Calculations on Mo on Si's site at the 90° Shockley partial in Si [Fd-3m] (Burgers vector 1/6⟨112⟩, line along ⟨110⟩, glide plane (111), core structure: glide set, with the single-period reconstruction, one defect per 15.4 Å of line) with r2SCAN meta-GGA (remark: not checked against measurements) yield an ε(0/-1) − E_VBM,bulk at the core of 0.38 eV.
Calculations on interstitial H at the perfect basal screw dislocation in GaN [P6_3mc, hexagonal] (Burgers vector 1/3⟨11-20⟩, line along ⟨11-20⟩, core structure: shuffle set, in the middle of a six-membered ring, one defect per 12.7 Å of line) with r2SCAN meta-GGA (remark: not checked against measurements) yield an ε(+1/0) − E_VBM,bulk at the core of 1.87 eV, an ε(0/-1) − E_VBM,bulk at the core of 1.98 eV and a bulk defect level (+1/-1) above Ev of 2.23 eV.
Calculations on Si on P's site at the P core of the Lomer edge dislocation in InP [F-43m, cubic] (Burgers vector 1/2⟨110⟩, line along ⟨110⟩, glide plane (001), core structure: 5/7 ring, one defect per 16.7 Å of line) with r2SCAN meta-GGA (remark: not checked against measurements; the crystal between the cell's cores is strongly sheared) yield a bulk defect level (0/-1) above Ev of 0.08 eV.
Calculations on interstitial F at the Si core of the basal 90° Shockley partial in SiC [P6_3mc, hexagonal] (4H polytype, Burgers vector 1/3⟨1-100⟩, line along ⟨11-20⟩, glide plane (0001), core structure: glide set, with the double-period reconstruction, one defect per 12.3 Å of line) with r2SCAN meta-GGA (remark: not checked against measurements) yield an ε(+1/-1) − E_VBM,bulk at the core of 1.69 eV and a bulk defect level (+1/-1) above Ev of 0.52 eV.